Calculated properties

We ran GFN1-xTB (tight binding) on AlInGaAs3 in Cc and found that its bulk modulus K is 54 GPa.

When AgAlSSe in Cc is calculated with PET-OMAD-S+D3(BJ) (machine-learned potential), the bulk modulus K is 57 GPa.

We ran PET-OMat-S+D3(BJ) (machine-learned potential) on Ga4AlP2As3 in R3m and found that its bulk modulus K is 73 GPa.

We ran rigid-ion Morse (force field) on SnSi3O8 in C2 and found that its bulk modulus K is 10 GPa.

We ran PET-OMat-S (machine-learned potential) on Zn3CdAs8 in C222 and found that its bulk modulus K is 38 GPa.

When InGaSb2 in P3m1 is calculated with MACE-MPA-0 (machine-learned potential), the bulk modulus K is 44 GPa.

When L10 FeNi in P4/mmm is calculated with DFT-PBEsol, the bulk modulus K is 208 GPa.

We ran PET-MAD-S 1.6 (machine-learned potential) on LiCaMg2 in P4/mmm and found that its bulk modulus K is 24 GPa.

We ran MACE-MPA-0 (machine-learned potential) on KNiFeAs2 in I-4m2 and found that its bulk modulus K is 42 GPa.

When ZrSc5VTe2 in Amm2 is calculated with PET-MAD-S 1.6 (machine-learned potential), the bulk modulus K is 64 GPa.

When IrCS4 in P2_1/c is calculated with DFT-PBEsol, the bulk modulus K is 60 GPa.

We ran PET-MAD-S 1.6 (machine-learned potential) on HfZr4TiN6 in Cm and found that its bulk modulus K is 238 GPa.

When Si2P2S in Cmc2_1 is calculated with DFT-PBEsol, the bulk modulus K is 41 GPa.

When AlIn2GaO6 in R3 is calculated with SevenNet-l3i5 (machine-learned potential), the bulk modulus K is 182 GPa.

We ran DFT (LDA) on B4AsN3 in P-43m and found that its bulk modulus K is 278 GPa.

We ran DFT-PBEsol on Na4Mg2SeS3 in Fmm2 and found that its bulk modulus K is 27 GPa.